Calculated properties

Crystal & Space group & Method & Result \\
\hline
Rb$_{4}$BeAs$_{2}$ & R$\bar{3}$m & r2SCAN+rVV10 & electron band mass 0.30 m₀ \\
ZrZnSb$_{2}$ & Amm2 & DFT (r2SCAN) & unscreened plasma frequency 5.01 eV; r.m.s. Fermi speed 6.41 ×10⁵ m/s; product of resistivity and mean free path 13.7 ×10⁻¹⁶ Ω m²; lowest free-carrier plasma energy 4.05 eV; largest principal plasma frequency 5.57 eV; product of bulk resistivity and mean free path (ρ$_{0λ}$) along the optimal axis 10.8 ×10⁻¹⁶ Ω m² \\
SrPt$_{2}$SnSb & P2$_{1}$/m & DFT (r2SCAN) & occupation n_5s per Sb atom 1.7; normalized first moment of the occupied Sb 5s projected density of states about E$_{F}$ -10.12 eV; occupation n_5p per Sb atom 3.6; normalized first moment of the occupied Sb 5p projected density of states about E$_{F}$ -3.91 eV \\
CaHCl2 & C2/m & r2SCAN+rVV10 & electron band mass 1.30 m₀ \\